formula, symmetry, theory, result
LaCo, R-3m, r²SCAN+rVV10, abs(C_Q) for Co 45.9 MHz; highest Co NQR frequency 9.84 MHz
Na2MgGeO4, #7, r2SCAN, abs(C_Q) for Ge 2.24 MHz; highest Ge NQR frequency 0.348 MHz